When KBiSTe in R3m, no. 160 (R3m-ordered, unlike-pair fraction 50%) is calculated with DFT (LDA), the relative energy taking the R3m atomic ordering with 33% unlike-species pairs as zero is 17.58 meV per atom.